DFT results

## Al substituting for W at the (114)[1-10] symmetric tilt grain boundary in C11b WSi2, substituting for W 2.5 Å from the boundary plane, one solute atom per 0.82 nm²
DFT (r2SCAN) results
remark: not checked against measurements
segregation energy from substitutional solution in the WSi2 bulk (negative when the solute is bound): -1.32 eV